Calculated properties

Al2GaInSe4, neutral point defect v_Al (next to 1 In and 3 Se) in a sheet, 32-atom supercell, referenced to the pure elements | GGA-PBE | energy of formation 2.41 eV
monoclinic CdCu2O4Sn (C2/m, #12) | MACE-MPA-0 (machine-learned potential) | modulus of rigidity (Hill average) 30.09 GPa | Young's modulus E in the Hill approximation 81.51 GPa | polycrystalline Poisson's ratio ν (Hill average) 0.354
triclinic As4Ga3In4Sb3 (P1, #1), neutral point defect v_Sb (next to 4 In), 28-atom supercell, referenced to the pure elements | PW91 (remark: doubtful: it includes the strain energy of another functional's geometry) | energy of formation 1.28 eV
InAl5N6 (Cm), Mg substituting for Al (site 5 of 5), 1 in 15 | r2SCAN meta-GGA | theoretical largest gap near EF 3.034 eV | theoretical HOMO-LUMO gap 0.000 eV